Calculations on IrFe8(100) (space group I4/mmm) (8.5 Å thin film) with vdW-DF-C09 yield a net spin moment of 2.50 Bohr magnetons per atom.
With SCAN+rVV10, we obtain for Pt5Fe(110) (space group P4/mmm) (7.7 Å thin film) a net spin moment of 0.71 Bohr magnetons per atom.